First-principles data

Compound & Symmetry & Theory & Remark & Result \\
\hline
Im-3m Ta(110) on I-42m Zr3GeO8(101), fit 2 & - & r2SCAN+rVV10 & this method failed a lab check: work of separation & work of separation W_sep 2.51 J/m^2 \\
HfPtZn2 & Cmcm & r2SCAN & - & E_f -0.7 eV per atom \\
cubic CdTe(110)/orthorhombic Ba2ZnAs2(010) stack & - & r2SCAN+rVV10 with HSE06 band edges & - & VBO (film − the substrate) -0.747 eV; CBO (film − the substrate) -0.572 eV \\
tetragonal Sn(110)/tetragonal MnAl(001) junction & - & r2SCAN+rVV10 & - & work of separation W_sep 2.24 J/m^2; minimum atom–atom distance between film and substrate 2.71 angstrom; contact potential difference Φ(film) − Φ(substrate) 0.686 eV \\
B2 PrHg(100)/orthorhombic Sr2Nb2O7(010) Schottky contact & - & r2SCAN+rVV10 with HSE06 band edges & this method failed a lab check: a barrier's change between two metals on one substrate; 4f levels left out & Schottky barrier height for electrons -0.133 eV; Schottky barrier height for holes 4.19 eV \\
pyrochlore Gd2Ti2O7(100)/monoclinic BiVO4(010) junction & - & r2SCAN+rVV10 & - & work of separation W_sep 1.28 J/m^2; minimum atom–atom distance between film and substrate 2.11 angstrom; dipole potential step across the interface -0.460 eV \\
AlB2-type YbSi2(11-20)/cubic TaN(100) junction & - & r2SCAN+rVV10 & - & work of separation W_sep 1.76 J/m^2; minimum atom–atom distance between film and substrate 2.58 angstrom; contact potential difference Φ(film) − Φ(substrate) 1.02 eV \\
tetragonal Rb2HgO2(001)/orthorhombic CsS(101) stack, lattice match 2 & - & r2SCAN+rVV10 with HSE06 band edges & - & VBO (film − the substrate) -0.501 eV; CBO (film − the substrate) 0.189 eV \\
PtSSe on WSi2N4 & - & r2SCAN+rVV10 with HSE06 band edges & - & CBO (top layer − the bottom layer) -0.904 eV \\
Ti2AlN/In2AsP(001) stack & - & r2SCAN with HSE06 band edges & this method failed a lab check: a barrier's change between two contacts on one III–V crystal; this method failed a lab check: a barrier's change between two nitrides or other such compounds on Si or Ge & Schottky barrier height for electrons -0.109 eV; Schottky barrier height for holes 0.860 eV \\
monolayer LaOCl stacked on monolayer HgI2 & - & r2SCAN+rVV10 with HSE06 band edges & this method failed a lab check: barrier for holes & VBO (bottom layer − the top layer) 1.57 eV \\
Al(100)/1L BiOCl & - & r2SCAN+rVV10 & - & unrelaxed work of adhesion 0.232 J/m^2; sheet-to-surface distance 3.45 angstrom; WF of the contact 4.45 eV; change in E_vac after adding the 2D layer 0.0105 eV \\
tetragonal MgAs4(100)/cubic Ge(110) junction & - & r2SCAN+rVV10 & - & work of separation W_sep 1.02 J/m^2; minimum atom–atom distance between film and substrate 2.42 angstrom; dipole potential step across the interface -0.737 eV \\
orthorhombic YGe(010)/TiO2(100) [P42/mnm] junction & - & r2SCAN+rVV10 & this method failed a lab check: work of separation & work of separation W_sep 1.67 J/m^2 \\
rhombohedral KLaO2(10-14)/monoclinic BiVO4(010) junction & - & r2SCAN+rVV10 & - & work of separation W_sep 1.04 J/m^2; minimum atom–atom distance between film and substrate 2.11 angstrom; dipole potential step across the interface -2.49 eV \\
cubic SrF2(111)/rhombohedral RbSmO2(0001) stack & - & r2SCAN+rVV10 with HSE06 band edges & 4f levels left out & VBO (film − the substrate) -6.91 eV; CBO (film − the substrate) -2.72 eV \\